DFT results

a-InGaZnO (In:Ga:Zn = 1:1:2), O atom (bonded to 1 Ga and 3 Zn; 3.00 Å from the defect) at interstitial H (charge -1; as a hydroxyl; nearest metals Zn at 2.5 Å, In at 2.6 Å, Zn at 2.6 Å, Zn at 2.9 Å and Zn at 3.0 Å)
functional: HSE06 on r²SCAN geometries
remark: such values missed their lab check; a learned potential made the glass; it may ionize in a larger cell; metals trap two of the electrons, and in HSE06 such forms are almost never as stable as charge +1; includes a lasting rearrangement of the glass
¹⁷O quadrupolar coupling constant C_Q: -1.03 MHz

a-InGaZnO (In:Ga:Zn = 5:1:6), O atom (bonded to 2 In and 1 Ga; 2.99 Å from the defect) at an O vacancy holding one H (charge -1; as H on metal; the missing O was bonded to 1 In, 1 Ga and 1 Zn; nearest metals In at 1.7 Å, In at 2.0 Å, In at 2.3 Å, Zn at 2.3 Å and Zn at 3.7 Å)
functional: LAK on r²SCAN geometries
remark: such values missed their lab check; a learned potential made the glass; the structure isn't a minimum in HSE06; metals trap two of the electrons, and in HSE06 such forms are almost never as stable as charge +1
¹⁷O quadrupolar coupling constant C_Q: -4.15 MHz

a-InGaZnO (In:Ga:Zn = 1:4:1), O atom (bonded to 2 In and 2 Ga; 2.77 Å from the defect) at interstitial H (charge -1; as H on metal; nearest metals Ga at 1.6 Å, Ga at 2.2 Å, Ga at 3.2 Å, Ga at 3.3 Å and In at 3.4 Å)
functional: r2SCAN meta-GGA
remark: such values missed their lab check; a learned potential made the glass; usually not the lowest form at this charge; includes a lasting rearrangement of the glass
¹⁷O quadrupolar coupling constant C_Q: -1.78 MHz
EFG asymmetry parameter η: 0.82

a-InGaZnO (In:Ga:Zn = 2:2:1), O atom (bonded to 2 In and 1 Ga; 2.90 Å from the defect) at interstitial H (charge -1; as a hydroxyl; nearest metals In at 2.6 Å, Ga at 2.7 Å, In at 2.8 Å, In at 2.9 Å and In at 2.9 Å)
functional: r2SCAN meta-GGA
remark: such values missed their lab check; a learned potential made the glass; the structure isn't a minimum in HSE06; metals trap two of the electrons, and in HSE06 such forms are almost never as stable as charge +1; includes a lasting rearrangement of the glass
¹⁷O quadrupolar coupling constant C_Q: 4.84 MHz
EFG asymmetry parameter η: 0.35

amorphous InGaZnO<sub>4</sub> quenched at 3 K/ps, O atom (neighbours Ga at 1.87 Å (which has 5 O), Zn at 1.95 Å (4 O), In at 2.18 Å (6 O); 3.51 Å from the defect) at an O vacancy holding one H (charge -1; as H on metal; the missing O was bonded to 1 In, 1 Ga and 1 Zn; nearest metals In at 1.7 Å, Ga at 1.8 Å, Zn at 2.1 Å, Zn at 2.8 Å and Ga at 3.1 Å)
functional: HSE06 on r²SCAN geometries
remark: such values missed their lab check; a learned potential made the glass; metals trap two of the electrons, and in HSE06 such forms are almost never as stable as charge +1
¹⁷O quadrupolar coupling constant C_Q: 3.08 MHz
EFG asymmetry parameter η: 0.27

a-InGaZnO (In:Ga:Zn = 1:1:4), O atom (bonded to 2 In, 1 Ga and 1 Zn; 3.92 Å from the defect) at interstitial H (charge -1; as H on metal; nearest metals Zn at 1.7 Å, Zn at 1.7 Å, In at 2.8 Å, Ga at 3.0 Å and Zn at 3.4 Å)
functional: LAK on r²SCAN geometries
remark: such values missed their lab check; a learned potential made the glass; usually not the lowest form at this charge
¹⁷O quadrupolar coupling constant C_Q: 3.84 MHz

non-crystalline In-Ga oxide of metal composition In:Ga = 2:1, O atom (bonded to 3 In and 1 Ga at 1.83 to 2.60 Å) (the higher in coupling of 2 such), non-defective cell, melt-quench realization 2
functional: HSE06 on r²SCAN geometries
remark: such values missed their lab check; a learned potential made the glass
¹⁷O quadrupolar coupling constant C_Q: -3.56 MHz

non-crystalline In-Ga oxide of metal composition In:Ga = 3:1, O atom (bonded to 3 In at 2.04 to 2.25 Å), non-defective cell, melt-quench realization 4
functional: LAK on r²SCAN geometries
remark: such values missed their lab check; a learned potential made the glass
¹⁷O quadrupolar coupling constant C_Q: 5.23 MHz

amorphous In2O3, O atom (bonded to 4 In; 2.67 Å from the defect) at interstitial H (charge -1; as H on metal; nearest metals In at 1.9 Å, In at 1.9 Å, In at 2.7 Å, In at 2.7 Å and In at 3.4 Å)
functional: HSE06 on r²SCAN geometries
remark: such values missed their lab check; a learned potential made the glass; usually not the lowest form at this charge; includes a lasting rearrangement of the glass
¹⁷O quadrupolar coupling constant C_Q: 3.86 MHz

a-InGaZnO (In:Ga:Zn = 3:1:2), O atom (bonded to 3 In and 1 Ga at 1.93 to 2.58 Å), non-defective cell, melt-quench realization 6
functional: r²SCAN with semicore states
remark: such values missed their lab check; a learned potential made the glass; the sign means little, as η is near 1
¹⁷O quadrupolar coupling constant C_Q: -2.64 MHz

amorphous Ga2O3, O atom (bonded to 3 Ga; 3.45 Å from the defect) at interstitial H (charge -1; as H on metal; nearest metals Ga at 1.5 Å, Ga at 3.0 Å, Ga at 3.1 Å, Ga at 3.1 Å and Ga at 3.2 Å)
functional: r2SCAN meta-GGA
remark: such values missed their lab check; a learned potential made the glass; usually not the lowest form at this charge
¹⁷O quadrupolar coupling constant C_Q: 6.43 MHz
EFG asymmetry parameter η: 0.39

a-InGaZnO (In:Ga:Zn = 10:1:1), O atom (bonded to 3 In and 1 Ga; 2.87 Å from the defect) at an O vacancy holding one H (charge +1; as H on metal; the missing O was bonded to 2 In and 1 Ga; nearest metals Ga at 2.0 Å, In at 2.4 Å, In at 2.7 Å, In at 3.1 Å and In at 3.3 Å)
functional: HSE06 on r²SCAN geometries
remark: such values missed their lab check; a learned potential made the glass
¹⁷O quadrupolar coupling constant C_Q: -2.43 MHz

non-crystalline In-Ga oxide of metal composition In:Ga = 1:1, O atom (bonded to 2 In at 2.00 to 2.04 Å), non-defective cell, melt-quench realization 4
functional: r2SCAN meta-GGA
remark: such values missed their lab check; a learned potential made the glass
¹⁷O quadrupolar coupling constant C_Q: 5.78 MHz
EFG asymmetry parameter η: 0.60

a-InGaZnO (In:Ga:Zn = 2:1:1), O atom (bonded to 2 In and 1 Ga at 1.80 to 2.19 Å), non-defective cell, melt-quench realization 1
functional: r2SCAN meta-GGA
remark: such values missed their lab check; a learned potential made the glass
¹⁷O quadrupolar coupling constant C_Q: 5.45 MHz
EFG asymmetry parameter η: 0.61

amorphous In-Ga oxide (In:Ga = 1:2), O atom (bonded to 2 In and 1 Ga; 3.59 Å from the defect) at interstitial H (charge -1; as H on metal; nearest metals In at 1.8 Å, In at 2.0 Å, Ga at 2.8 Å, In at 3.0 Å and In at 3.6 Å)
functional: LAK on r²SCAN geometries
remark: such values missed their lab check; a learned potential made the glass; usually not the lowest form at this charge; includes a lasting rearrangement of the glass
¹⁷O quadrupolar coupling constant C_Q: 4.56 MHz

a-InGaZnO (In:Ga:Zn = 2:3:1), O atom (bonded to 3 Ga and 1 Zn at 1.91 to 2.11 Å), non-defective cell, melt-quench realization 1
functional: HSE06 on r²SCAN geometries
remark: such values missed their lab check; a learned potential made the glass
¹⁷O quadrupolar coupling constant C_Q: 2.38 MHz

amorphous Ga-Zn oxide (Ga:Zn = 1:5), O atom (bonded to 2 Ga and 1 Zn; 3.62 Å from the defect) at an O vacancy (charge +2; the missing O was bonded to 1 Ga and 3 Zn; nearest metals Zn at 2.1 Å, Zn at 2.2 Å, Zn at 2.3 Å, Ga at 2.4 Å and Zn at 3.5 Å)
functional: HSE06 on r²SCAN geometries
remark: such values missed their lab check; a learned potential made the glass; includes a lasting rearrangement of the glass
¹⁷O quadrupolar coupling constant C_Q: 4.10 MHz

non-crystalline Ga-Zn oxide of metal composition Ga:Zn = 2:1, O atom (bonded to 3 Ga; 2.83 Å from the defect) at interstitial H (charge +1; as a hydroxyl; nearest metals Ga at 2.4 Å, Zn at 2.5 Å, Ga at 2.7 Å, Ga at 2.8 Å and Zn at 2.8 Å)
functional: HSE06 on r²SCAN geometries
remark: such values missed their lab check; a learned potential made the glass
¹⁷O quadrupolar coupling constant C_Q: 4.69 MHz

amorphous In-Ga-Zn oxide (In:Ga:Zn = 2:1:3), O atom (bonded to 1 Ga and 3 Zn; to 1 In, 1 Ga and 2 Zn without the defect; 3.63 Å from the defect) at interstitial H (charge -1; as H on metal; nearest metals In at 1.8 Å, In at 2.5 Å, In at 2.9 Å, In at 3.2 Å and Zn at 3.3 Å)
functional: r2SCAN meta-GGA
remark: such values missed their lab check; a learned potential made the glass; usually not the lowest form at this charge; the sign means little, as η is near 1
¹⁷O quadrupolar coupling constant C_Q: 1.72 MHz
EFG asymmetry parameter η: 0.97

amorphous In-Ga-Zn oxide (In:Ga:Zn = 1:3:2), O atom (bonded to 2 Ga and 2 Zn; 3.46 Å from the defect) at an O vacancy holding two H (charge +2; as one H on metal and a hydroxyl; the missing O was bonded to 2 In and 1 Ga; nearest metals Ga at 1.9 Å, In at 2.1 Å, In at 2.2 Å, Ga at 3.2 Å and Ga at 3.2 Å)
functional: LAK on r²SCAN geometries
remark: such values missed their lab check; a learned potential made the glass
¹⁷O quadrupolar coupling constant C_Q: -1.82 MHz

a-InGaZnO (In:Ga:Zn = 1:3:6), O atom (bonded to 4 Zn; to 3 Zn without the defect; 3.47 Å from the defect) at interstitial H (charge +1; as a hydroxyl; nearest metals Zn at 2.5 Å, Zn at 2.5 Å, In at 2.7 Å, Ga at 2.9 Å and Zn at 3.0 Å)
functional: HSE06 on r²SCAN geometries
remark: such values missed their lab check; a learned potential made the glass; the structure isn't a minimum in HSE06
¹⁷O quadrupolar coupling constant C_Q: 2.34 MHz

non-crystalline In-Zn oxide of metal composition In:Zn = 1:3, O atom (bonded to 1 In and 3 Zn; 3.09 Å from the defect) at an O vacancy holding one H (charge -1; as H on metal; the missing O was bonded to 1 In and 3 Zn; nearest metals In at 1.4 Å, Zn at 1.8 Å, Zn at 2.1 Å, Zn at 2.7 Å and Zn at 3.3 Å)
functional: r2SCAN meta-GGA
remark: such values missed their lab check; a learned potential made the glass; it may ionize in a larger cell; metals trap two of the electrons, and in HSE06 such forms are almost never as stable as charge +1
¹⁷O quadrupolar coupling constant C_Q: -2.64 MHz
EFG asymmetry parameter η: 0.28

amorphous In-Ga-Zn oxide (In:Ga:Zn = 4:2:3), O atom (bonded to 1 In, 1 Ga and 2 Zn; 3.16 Å from the defect) at an O vacancy (charge 0; the missing O was bonded to 1 In, 1 Ga and 2 Zn; nearest metals Ga at 1.7 Å, Zn at 1.9 Å, Zn at 2.0 Å, In at 2.9 Å and Ga at 3.2 Å)
functional: LAK on r²SCAN geometries
remark: such values missed their lab check; a learned potential made the glass
¹⁷O quadrupolar coupling constant C_Q: 3.73 MHz